[AM05] PbS2Sb (P6_3/mmc): volume per atom = 27.6 Å³ per atom
[rev-vdW-DF2] PtTe, free-standing 2D crystal (remark: without LO-TO splitting): highest Γ-point phonon frequency = 164 cm⁻¹
[DFT-r2SCAN] cubic Mg2Si: theoretical minimum direct band gap = 2.483 eV [measured: smallest direct gap = 2.17 eV]
[DFT-PBEsol] Cd3Pb2Pt3 (Pmm2): density = 13.70 g cm⁻³, mean NN distance = 2.818 Å, cell length a = 4.307 Å, cell length b = 5.996 Å, cell length c = 6.276 Å, average first-shell bond length around the Pb site = 3.150 Å